First-principles data

PBEsol run on Bi2Pt (P-3m1, no. 164), C2/m starting geometry finished: density ρ = 12.84 g/cm^3, mean nearest-neighbour distance = 2.760 Å, unit cell dimension a = 4.065 Å, c = 5.539 Å, shortest Pt nearest-neighbor distance = 2.760 Å; vs expt.: Bi2Pt (pyrite, Pa-3): density = 13.526 g/cm³ (298 K)